First-principles data

[r²SCAN with spin–orbit coupling] La-Pd-Bi compound LaPdBi in F-43m, hole carriers (remark: The undoped crystal's own electrons and holes change the coefficient by 10 μV/K or more up to 10¹⁸ per cm³ at 300 K, up to 10¹⁹ at 600 K and up to 10²⁰ at 900 K, and the second set's often at heavier doping and lower temperature too. Those values, of which some even have their sign reversed, hang on the gap, and on giving electrons and holes the same relaxation time. HSE06 gives these bands a gap of 0.24 eV): Seebeck coefficient at 600 K (doping 1e+18 per cm³) = 27 μV/K, Seebeck coefficient at 600 K (doping 1e+19 per cm³) = 95 μV/K, Seebeck coefficient at 600 K (doping 1e+20 per cm³) = 108 μV/K
[HSE06 with spin–orbit coupling] Ge5Te4S in Imm2, hole carriers: Seebeck coefficient at 600 K (doping 1e+18 per cm³) = 430 μV/K, Seebeck coefficient at 600 K (doping 1e+19 per cm³) = 296 μV/K, Seebeck coefficient at 600 K (doping 1e+20 per cm³) = 156 μV/K, Seebeck coefficient at 600 K (doping 1e+21 per cm³) = 67 μV/K
[HSE06 with spin–orbit coupling] magnesium orthosilicate in P-3m1, n-type carriers: Seebeck coefficient at 600 K (doping 1e+18 per cm³) = -470 μV/K, Seebeck coefficient at 600 K (doping 1e+19 per cm³) = -276 μV/K, Seebeck coefficient at 600 K (doping 1e+20 per cm³) = -108 μV/K
[HSE06 with spin–orbit coupling] iridium diphosphide in P2_1/c, n-type carriers: Seebeck coefficient at 600 K (doping 1e+18 per cm³) = -576 μV/K, Seebeck coefficient at 600 K (doping 1e+19 per cm³) = -379 μV/K, Seebeck coefficient at 600 K (doping 1e+20 per cm³) = -192 μV/K, Seebeck coefficient at 600 K (doping 1e+21 per cm³) = -67 μV/K
[HSE06 with spin–orbit coupling] B1 lanthanum bismuthide, hole carriers: Seebeck coefficient at 600 K (doping 1e+18 per cm³) = -18 μV/K, Seebeck coefficient at 600 K (doping 1e+19 per cm³) = -18 μV/K, Seebeck coefficient at 600 K (doping 1e+20 per cm³) = -16 μV/K, Seebeck coefficient at 600 K (doping 1e+21 per cm³) = 33 μV/K
[HSE06 with spin–orbit coupling] InAlO3 in P63/mmc, holes: Seebeck coefficient at 600 K (doping 1e+18 per cm³) = 817 μV/K, Seebeck coefficient at 600 K (doping 1e+19 per cm³) = 619 μV/K, Seebeck coefficient at 600 K (doping 1e+20 per cm³) = 421 μV/K, Seebeck coefficient at 600 K (doping 1e+21 per cm³) = 231 μV/K
[r²SCAN with spin–orbit coupling] TlZrF5 in P21/c, holes: Seebeck coefficient at 600 K (doping 1e+18 per cm³) = 711 μV/K, Seebeck coefficient at 600 K (doping 1e+19 per cm³) = 512 μV/K, Seebeck coefficient at 600 K (doping 1e+20 per cm³) = 316 μV/K, Seebeck coefficient at 600 K (doping 1e+21 per cm³) = 132 μV/K
[HSE06 with spin–orbit coupling] Sr3Mg2Cu2Sb4 (strontium magnesium copper antimonide) in P-3m1, n-type carriers: Seebeck coefficient at 600 K (doping 1e+18 per cm³) = -585 μV/K, Seebeck coefficient at 600 K (doping 1e+19 per cm³) = -416 μV/K, Seebeck coefficient at 600 K (doping 1e+20 per cm³) = -228 μV/K, Seebeck coefficient at 600 K (doping 1e+21 per cm³) = -95 μV/K
[HSE06 with spin–orbit coupling] Rb2P3 (rubidium phosphide) in Fmmm, hole carriers: Seebeck coefficient at 600 K (doping 1e+18 per cm³) = 565 μV/K, Seebeck coefficient at 600 K (doping 1e+19 per cm³) = 368 μV/K, Seebeck coefficient at 600 K (doping 1e+20 per cm³) = 184 μV/K, Seebeck coefficient at 600 K (doping 1e+21 per cm³) = 59 μV/K
[HSE06 with spin–orbit coupling] Ba2YGaTe5 in Cmc21, electrons: Seebeck coefficient at 600 K (doping 1e+18 per cm³) = -469 μV/K, Seebeck coefficient at 600 K (doping 1e+19 per cm³) = -277 μV/K, Seebeck coefficient at 600 K (doping 1e+20 per cm³) = -113 μV/K
[r²SCAN with spin–orbit coupling] KCu2NbS4 in Ama2, holes: Seebeck coefficient at 600 K (doping 1e+18 per cm³) = 737 μV/K, Seebeck coefficient at 600 K (doping 1e+19 per cm³) = 539 μV/K, Seebeck coefficient at 600 K (doping 1e+20 per cm³) = 342 μV/K, Seebeck coefficient at 600 K (doping 1e+21 per cm³) = 154 μV/K
[r²SCAN with spin–orbit coupling] orthorhombic cesium lead bromide in Pnma, n-type carriers: Seebeck coefficient at 600 K (doping 1e+18 per cm³) = -628 μV/K, Seebeck coefficient at 600 K (doping 1e+19 per cm³) = -430 μV/K, Seebeck coefficient at 600 K (doping 1e+20 per cm³) = -234 μV/K, Seebeck coefficient at 600 K (doping 1e+21 per cm³) = -67 μV/K
[r²SCAN with spin–orbit coupling] Li3As in P63/mmc, holes (remark: The undoped crystal's own electrons and holes change the coefficient by 10 μV/K or more up to 10¹⁸ per cm³ at 900 K, and the second set's often at heavier doping and lower temperature too. Those values hang on the gap, and on giving electrons and holes the same relaxation time. r2SCAN usually makes a gap too narrow. HSE06 gives these bands a gap of 1.08 eV): Seebeck coefficient at 600 K (doping 1e+18 per cm³) = 590 μV/K, Seebeck coefficient at 600 K (doping 1e+19 per cm³) = 394 μV/K, Seebeck coefficient at 600 K (doping 1e+20 per cm³) = 218 μV/K, Seebeck coefficient at 600 K (doping 1e+21 per cm³) = 91 μV/K
[r²SCAN+U with spin–orbit coupling] Zn2Mo3O8 (zinc molybdenum oxide) in P6_3mc, n-type carriers (remark: The electrons are so heavy that they may hop rather than move in bands, which the calculation assumes): Seebeck coefficient at 600 K (doping 1e+18 per cm³) = -832 μV/K, Seebeck coefficient at 600 K (doping 1e+19 per cm³) = -634 μV/K, Seebeck coefficient at 600 K (doping 1e+20 per cm³) = -435 μV/K, Seebeck coefficient at 600 K (doping 1e+21 per cm³) = -233 μV/K
[r²SCAN with spin–orbit coupling] NaLaTiO4 (sodium lanthanum titanium oxide) in P4/nmm, hole carriers (remark: The holes are so heavy that they may hop rather than move in bands, which the calculation assumes): Seebeck coefficient at 600 K (doping 1e+18 per cm³) = 855 μV/K, Seebeck coefficient at 600 K (doping 1e+19 per cm³) = 657 μV/K, Seebeck coefficient at 600 K (doping 1e+20 per cm³) = 458 μV/K, Seebeck coefficient at 600 K (doping 1e+21 per cm³) = 259 μV/K
[HSE06 with spin–orbit coupling] tin(II) chloride phosphate in Ama2, hole carriers: Seebeck coefficient at 600 K (doping 1e+18 per cm³) = 597 μV/K, Seebeck coefficient at 600 K (doping 1e+19 per cm³) = 401 μV/K, Seebeck coefficient at 600 K (doping 1e+20 per cm³) = 226 μV/K, Seebeck coefficient at 600 K (doping 1e+21 per cm³) = 95 μV/K